Simulation summary

cubic CuAl7 in No. 225, neutral Cu-on-Al antisite (next to 10 Al and 2 Cu), 64-atom supercell, Al-rich conditions / SG4 (remark: doubtful: it includes the strain energy of another functional's geometry) / E_f: 0.02 eV
trigonal In5AlN4As2 in No. 156, neutral N-site vacancy (site 1 of 4), 36-atom cell, μi = μi(pure element) / hybrid DFT (HSE06) (remark: doubtful: it includes the strain energy of another functional's geometry) / E_f: 0.83 eV
TaW3S7Se in Cm, neutral W interstitial, 24-atom cell, from the pure elements / DFT (LDA) (remark: doubtful: it includes the strain energy of another functional's geometry) / E_f: 1.27 eV
triclinic SnSi6C in No. 1, neutral Si-on-C antisite, 32-atom cell, μi = μi(pure element) / r2SCAN+rVV10 (remark: doubtful: it includes the strain energy of another functional's geometry) / E_f: -0.88 eV
orthorhombic V5Cr in No. 65, neutral vanadium-site vacancy (site 1 of 3), 24-atom supercell, Cr-rich conditions / hybrid DFT (HSE06) (remark: doubtful: it includes the strain energy of another functional's geometry) / E_f: 4.14 eV
orthorhombic ScNi3B2 in No. 74, neutral Ni-on-Sc antisite, 36-atom cell, μi = μi(pure element) / DFT (r2SCAN) / E_f: 1.80 eV
CoPtNi2 in I-4m2, neutral Ni-on-Pt antisite, 32-atom cell, from the pure elements / PET-OMat-S (machine-learned potential) / E_f: 0.44 eV
orthorhombic TiRh2Al8 in No. 71, neutral Rh-site vacancy, 33-atom cell, μi = μi(pure element) / DFT (r2SCAN) / E_f: 3.75 eV
cubic CsMnCl3, neutral Mn-site vacancy, 40-atom cell, μi = μi(pure element) / DFT (r2SCAN) (remark: doubtful: it includes the strain energy of another functional's geometry) / E_f: 3.88 eV
monoclinic Ti3CoAl8 in No. 10, neutral Ti-site vacancy (next to 12 Al), 24-atom cell, μi = μi(pure element) / DFT (LDA) (remark: doubtful: it includes the strain energy of another functional's geometry) / E_f: 2.37 eV
cubic ScZrIrAg in No. 216, neutral Ag-site vacancy, 32-atom cell, μi = μi(pure element) / hybrid DFT (HSE06) (remark: doubtful: it includes the strain energy of another functional's geometry) / E_f: 0.05 eV
rhombohedral Mg2Cd4ZnSe7 in No. 160, neutral Cd-site vacancy (site 2 of 4), 42-atom cell, μi = μi(pure element) / MACE-MPA-0 (machine-learned potential) / E_f: 2.34 eV
trigonal In5Ga3Se5S3 in No. 156, neutral S-on-Ga antisite (site 3 of 3), 48-atom cell, μi = μi(pure element) / r2SCAN+D3(BJ) / E_f: 2.46 eV
trigonal WTiMo2S8 in No. 156, neutral S-site vacancy (site 7 of 8), 36-atom cell, μi = μi(pure element) / HSE06+D3(BJ) (remark: doubtful: it includes the strain energy of another functional's geometry) / E_f: 3.93 eV
rhombohedral Pb8SSe3Te4 in No. 166, neutral interstitial H, 32-atom cell, μi = μi(pure element) / PET-OMAD-S (machine-learned potential) / E_f: 0.66 eV
monoclinic ordered Sn0.3Ge0.3Si0.4 in No. 8, neutral Ge-site vacancy (next to 1 Ge, 1 Si and 2 Sn), 30-atom cell, μi = μi(pure element) / DFT (LDA) (remark: doubtful: it includes the strain energy of another functional's geometry) / E_f: 2.06 eV
cubic MgIr2In in No. 225, neutral In-site vacancy, 32-atom cell, μi = μi(pure element) / DFT (LDA) (remark: doubtful: it includes the strain energy of another functional's geometry) / E_f: 4.72 eV
tetragonal Sr2Zn3Al4Si in No. 115, neutral interstitial Zn, 30-atom cell, μi = μi(pure element) / DFT (r2SCAN) / E_f: 2.26 eV
Ca4Cu3Zn in Pmm2, neutral C interstitial, 32-atom cell, from the pure elements / PET-OMAD-S (machine-learned potential) / E_f: 1.58 eV
tetragonal CaPt3P in No. 107, neutral P-site vacancy, 25-atom cell, μi = μi(pure element) / DFT (r2SCAN) / E_f: 2.55 eV
trigonal CoAuIn3 in No. 156, neutral Co-site vacancy, 30-atom cell, μi = μi(pure element) / hybrid DFT (HSE06) (remark: doubtful: it includes the strain energy of another functional's geometry) / E_f: -0.60 eV
Hf2ZrSn2S10 in Cm, neutral Zr-on-Sn antisite (site 2 of 2), 30-atom cell, from the pure elements / SG4 (remark: doubtful: it includes the strain energy of another functional's geometry) / E_f: -3.44 eV
cubic TiNb15 in No. 221, neutral Nb-site vacancy (site 3 of 4), 32-atom supercell, Ti-rich conditions / AM05 (remark: doubtful: it includes the strain energy of another functional's geometry) / E_f: 2.88 eV
monoclinic Cd2Zn2SeTe3 in No. 6, neutral Cd-site vacancy (next to 2 Se and 2 Te), 32-atom cell, μi = μi(pure element) / hybrid DFT (HSE06) (remark: doubtful: it includes the strain energy of another functional's geometry) / E_f: 3.62 eV
tetragonal Hf3Ru2Ir in No. 123, neutral Ru-on-Ir antisite, 24-atom cell, μi = μi(pure element) / DFT-PBEsol / E_f: 0.17 eV
tetragonal Ca2Ni3GaGe4 in No. 115, neutral Ni-site vacancy (4-fold site), 30-atom cell, μi = μi(pure element) / DFT (r2SCAN) / E_f: 0.60 eV
Ca5InGa2 in Fmmm, neutral In-on-Ca antisite (14-fold site), 32-atom cell, from the pure elements / hybrid DFT (HSE06) (remark: doubtful: it includes the strain energy of another functional's geometry) / E_f: -0.21 eV
tetragonal Pd4NiAlP in No. 123, neutral interstitial Ni, 28-atom cell, μi = μi(pure element) / hybrid DFT (HSE06) (remark: doubtful: it includes the strain energy of another functional's geometry) / E_f: 1.80 eV
TaWMoSe6 in Cm, neutral Se vacancy (site 4 of 6), 27-atom cell, from the pure elements / rVV10 / E_f: 2.86 eV
tetragonal Cs3MnCl5 in No. 140, neutral Cl-site vacancy (next to 6 Cs), 36-atom cell, μi = μi(pure element) / r2SCAN+rVV10 (remark: doubtful: it includes the strain energy of another functional's geometry) / E_f: 4.71 eV
tetragonal MnAgZn in No. 129, neutral Mn-on-Zn antisite, 24-atom cell, μi = μi(pure element) / DFT (r2SCAN) (remark: doubtful: the cells may be in different spin or electronic states, so their differences needn't come from the stated change) / E_f: -3.25 eV
orthorhombic Fe3Pt2Ni3 in No. 47, neutral Fe-on-Pt antisite, 32-atom cell, μi = μi(pure element) / DFT (r2SCAN) / E_f: 1.01 eV